At the r2SCAN+rVV10 level, C10H18O5 (space group C2) shows an electron density of states mass of 2.1 m_e, an effective density of conduction states at 300 K of 7.4e+19 per cm³, a distance to the next conduction band of 0.83 eV, a hole density of states mass of 21 m_e, an effective density of valence states at 300 K of 2.4e+21 per cm³ and a distance to the next valence band of 0.01 eV.